First-principles data

Compound, Space group, Theory, Result
orthorhombic ZrTi3N4, Cmmm, r²SCAN, Zr 4d PDOS per atom integrated over occupied states 2.4; occupied Zr 4d band center relative to the Fermi level -4.75 eV; Ti 3d PDOS per atom integrated over occupied states 2.5; occupied Ti 3d band center relative to the Fermi level -3.85 eV; N 2p PDOS per atom integrated over occupied states 4.2; occupied N 2p band center relative to the Fermi level -5.42 eV
tetragonal Y2RhAuC, P4/mmm, r²SCAN, Y 4d PDOS per atom integrated over occupied states 2.0; occupied Y 4d band center relative to the Fermi level -2.81 eV; Rh 4d PDOS per atom integrated over occupied states 8.0; occupied Rh 4d band center relative to the Fermi level -3.13 eV; Au 5d PDOS per atom integrated over occupied states 9.6; occupied Au 5d band center relative to the Fermi level -4.82 eV
orthorhombic TaMnIrPt, Pmmm, r²SCAN, Pt 5d PDOS per atom integrated over occupied states 8.9; occupied Pt 5d band center relative to the Fermi level -4.41 eV
orthorhombic Rb2Mn3S4, Ibam, r²SCAN+rVV10, Rb 4p PDOS per atom integrated over occupied states 6.0; VBM-referenced center of mass of the occupied Rb 4p partial DOS -11.00 eV; Mn 3d PDOS per atom integrated over occupied states 5.4; VBM-referenced center of mass of the occupied Mn 3d partial DOS -2.46 eV; S 3p PDOS per atom integrated over occupied states 5.1; VBM-referenced center of mass of the occupied S 3p partial DOS -2.78 eV
Ca2LaNi, Amm2, r²SCAN, La 5d PDOS per atom integrated over occupied states 2.7; occupied La 5d band center relative to the Fermi level -1.74 eV; La 4f PDOS per atom integrated over occupied states 0.2; occupied La 4f band center relative to the Fermi level -1.48 eV; Ni 3d PDOS per atom integrated over occupied states 8.9; occupied Ni 3d band center relative to the Fermi level -1.95 eV
orthorhombic Mg5InGa2, Imm2, r²SCAN, In 5s PDOS per atom integrated over occupied states 1.5; occupied In 5s band center relative to the Fermi level -5.70 eV; In 5p PDOS per atom integrated over occupied states 3.2; occupied In 5p band center relative to the Fermi level -2.89 eV; Ga 4s PDOS per atom integrated over occupied states 1.5; occupied Ga 4s band center relative to the Fermi level -5.91 eV
Pd8AlGe2, C2/m, r²SCAN, Pd 4d PDOS per atom integrated over occupied states 9.3; occupied Pd 4d band center relative to the Fermi level -2.97 eV; Al 3p PDOS per atom integrated over occupied states 2.0; occupied Al 3p band center relative to the Fermi level -3.52 eV; Ge 4s PDOS per atom integrated over occupied states 1.4; occupied Ge 4s band center relative to the Fermi level -9.40 eV
tetragonal Pd9CuGa2, P4/mmm, r²SCAN, Pd 4d PDOS per atom integrated over occupied states 9.3; occupied Pd 4d band center relative to the Fermi level -2.74 eV; Cu 3d PDOS per atom integrated over occupied states 9.7; occupied Cu 3d band center relative to the Fermi level -2.27 eV; Ga 4s PDOS per atom integrated over occupied states 1.2; occupied Ga 4s band center relative to the Fermi level -6.77 eV
Ca3Ag8In, R3m, r²SCAN, Ag 4d PDOS per atom integrated over occupied states 9.9; occupied Ag 4d band center relative to the Fermi level -4.99 eV; In 5s PDOS per atom integrated over occupied states 1.6; occupied In 5s band center relative to the Fermi level -5.18 eV; In 5p PDOS per atom integrated over occupied states 3.0; occupied In 5p band center relative to the Fermi level -2.08 eV
orthorhombic Ca3AgIn2, Cmmm, r²SCAN, Ag 4d PDOS per atom integrated over occupied states 9.9; occupied Ag 4d band center relative to the Fermi level -4.86 eV; In 5s PDOS per atom integrated over occupied states 1.6; occupied In 5s band center relative to the Fermi level -5.27 eV; In 5p PDOS per atom integrated over occupied states 2.9; occupied In 5p band center relative to the Fermi level -1.59 eV
monoclinic K2LiPuCl6, P2_1/c, r²SCAN+U, K 3p PDOS per atom integrated over occupied states 6.0; VBM-referenced center of mass of the occupied K 3p partial DOS -12.81 eV; Pu 6d PDOS per atom integrated over occupied states 1.8; Pu 5f PDOS per atom integrated over occupied states 5.2; VBM-referenced center of mass of the occupied Pu 5f partial DOS -0.54 eV; Cl 3p PDOS per atom integrated over occupied states 5.6
BiSn4Te2Se, P2/m, r²SCAN+rVV10, Bi 6s PDOS per atom integrated over occupied states 1.7; occupied Bi 6s band center relative to the Fermi level -10.86 eV; Bi 6p PDOS per atom integrated over occupied states 3.3; occupied Bi 6p band center relative to the Fermi level -2.76 eV; Sn 5s PDOS per atom integrated over occupied states 1.8; occupied Sn 5s band center relative to the Fermi level -6.39 eV
orthorhombic Ba2Ir3, Cmce, r²SCAN, Ba 5p PDOS per atom integrated over occupied states 6.0; occupied Ba 5p band center relative to the Fermi level -13.49 eV; Ir 5d PDOS per atom integrated over occupied states 8.2; occupied Ir 5d band center relative to the Fermi level -2.55 eV
tetragonal CaCuAu3, I4mm, r²SCAN, Cu 3d PDOS per atom integrated over occupied states 9.8; occupied Cu 3d band center relative to the Fermi level -2.83 eV; Au 5d PDOS per atom integrated over occupied states 9.8; occupied Au 5d band center relative to the Fermi level -4.73 eV
trigonal Cs3Tl2MgBr9, P-3m1, r²SCAN+rVV10, Cs 5p PDOS per atom integrated over occupied states 6.0; occupied Cs 5p band center relative to the Fermi level -8.06 eV; Tl 6s PDOS per atom integrated over occupied states 1.5; occupied Tl 6s band center relative to the Fermi level -5.32 eV; Tl 6p PDOS per atom integrated over occupied states 1.2; Br 4p PDOS per atom integrated over occupied states 5.5
orthorhombic Zr2NiP, Amm2, r²SCAN, Zr 4d PDOS per atom integrated over occupied states 3.1; occupied Zr 4d band center relative to the Fermi level -2.18 eV; Ni 3d PDOS per atom integrated over occupied states 8.8; occupied Ni 3d band center relative to the Fermi level -2.25 eV; P 3p PDOS per atom integrated over occupied states 3.8; occupied P 3p band center relative to the Fermi level -4.40 eV
monoclinic BaY4Si5O17, P2_1/m, r²SCAN, Ba 5p PDOS per atom integrated over occupied states 5.9; VBM-referenced center of mass of the occupied Ba 5p partial DOS -10.33 eV; Y 4d PDOS per atom integrated over occupied states 1.1; VBM-referenced center of mass of the occupied Y 4d partial DOS -2.72 eV; Si 3p PDOS per atom integrated over occupied states 0.9; VBM-referenced center of mass of the occupied Si 3p partial DOS -3.89 eV
hexagonal VCu2, P6/mmm, r²SCAN, V 3d PDOS per atom integrated over occupied states 4.1; occupied V 3d band center relative to the Fermi level -1.68 eV; Cu 3d PDOS per atom integrated over occupied states 9.7; occupied Cu 3d band center relative to the Fermi level -3.46 eV
tetragonal Cs5AuPoO2, P4/mmm, r²SCAN+rVV10, O 2p PDOS per atom integrated over occupied states 5.3; VBM-referenced center of mass of the occupied O 2p partial DOS -1.83 eV
tetragonal Sr2Pd3Ga4Al, P-4m2, r²SCAN, Al 3p PDOS per atom integrated over occupied states 2.3; occupied Al 3p band center relative to the Fermi level -3.30 eV
Cr3Mn3B8, Pmm2, r²SCAN, Cr 3d PDOS per atom integrated over occupied states 5.2; occupied Cr 3d band center relative to the Fermi level -2.86 eV; Mn 3d PDOS per atom integrated over occupied states 5.7; occupied Mn 3d band center relative to the Fermi level -3.10 eV; B 2p PDOS per atom integrated over occupied states 2.6; occupied B 2p band center relative to the Fermi level -5.82 eV
monoclinic HI, C2/c, r²SCAN+rVV10, H 1s PDOS per atom integrated over occupied states 0.7; VBM-referenced center of mass of the occupied H 1s partial DOS -4.53 eV; I 5p PDOS per atom integrated over occupied states 5.1; VBM-referenced center of mass of the occupied I 5p partial DOS -1.68 eV
InAlTe3, P21/c, r²SCAN+rVV10, Te 5p PDOS per atom integrated over occupied states 4.3; VBM-referenced center of mass of the occupied Te 5p partial DOS -2.17 eV
Tl2ScGaCl6, R-3, r²SCAN+rVV10, Tl 6s PDOS per atom integrated over occupied states 2.0; VBM-referenced center of mass of the occupied Tl 6s partial DOS -3.57 eV; Tl 6p PDOS per atom integrated over occupied states 0.7; Sc 3d PDOS per atom integrated over occupied states 1.5; Ga 4s PDOS per atom integrated over occupied states 1.9; VBM-referenced center of mass of the occupied Ga 4s partial DOS -2.44 eV
tetragonal NbFe4P2, P4_2/mnm, r²SCAN, Nb 4d PDOS per atom integrated over occupied states 4.4; occupied Nb 4d band center relative to the Fermi level -2.98 eV; Fe 3d PDOS per atom integrated over occupied states 6.8; occupied Fe 3d band center relative to the Fermi level -2.67 eV; P 3p PDOS per atom integrated over occupied states 3.8; occupied P 3p band center relative to the Fermi level -5.68 eV
tetragonal V2Co9Ga, P4/mmm, r²SCAN, V 3d PDOS per atom integrated over occupied states 3.9; occupied V 3d band center relative to the Fermi level -2.82 eV; Co 3d PDOS per atom integrated over occupied states 7.8; occupied Co 3d band center relative to the Fermi level -2.52 eV; Ga 4s PDOS per atom integrated over occupied states 1.3; occupied Ga 4s band center relative to the Fermi level -7.95 eV
triclinic C12H9BrCl3NO, P-1, r²SCAN+rVV10, C 2p PDOS per atom integrated over occupied states 2.7; VBM-referenced center of mass of the occupied C 2p partial DOS -5.08 eV; H 1s PDOS per atom integrated over occupied states 0.6; VBM-referenced center of mass of the occupied H 1s partial DOS -6.40 eV; O 2p PDOS per atom integrated over occupied states 4.7; VBM-referenced center of mass of the occupied O 2p partial DOS -5.00 eV
HoCr6Ge6, Amm2, r²SCAN, Ge 4p PDOS per atom integrated over occupied states 2.9; occupied Ge 4p band center relative to the Fermi level -3.52 eV
VMoGaC, P-3m1, r²SCAN, Ga 4p PDOS per atom integrated over occupied states 2.2; occupied Ga 4p band center relative to the Fermi level -3.67 eV; C 2p PDOS per atom integrated over occupied states 3.2; occupied C 2p band center relative to the Fermi level -5.15 eV
tetragonal Rb2NaHoF6, I4/m, r²SCAN, Rb 4p PDOS per atom integrated over occupied states 6.0; VBM-referenced center of mass of the occupied Rb 4p partial DOS -6.80 eV; Ho 5d PDOS per atom integrated over occupied states 1.1; VBM-referenced center of mass of the occupied Ho 5d partial DOS -1.32 eV; F 2p PDOS per atom integrated over occupied states 5.7; VBM-referenced center of mass of the occupied F 2p partial DOS -0.67 eV
Sc3NiPd, P21/m, r²SCAN, Sc 3d PDOS per atom integrated over occupied states 1.8; occupied Sc 3d band center relative to the Fermi level -1.76 eV; Ni 3d PDOS per atom integrated over occupied states 8.9; occupied Ni 3d band center relative to the Fermi level -2.28 eV; Pd 4d PDOS per atom integrated over occupied states 9.3; occupied Pd 4d band center relative to the Fermi level -3.67 eV
Ni9IrZn2, P4/mmm, r²SCAN, Ni 3d PDOS per atom integrated over occupied states 8.9; occupied Ni 3d band center relative to the Fermi level -2.06 eV; Ir 5d PDOS per atom integrated over occupied states 8.1; occupied Ir 5d band center relative to the Fermi level -3.68 eV; Zn 3d PDOS per atom integrated over occupied states 10; occupied Zn 3d band center relative to the Fermi level -7.31 eV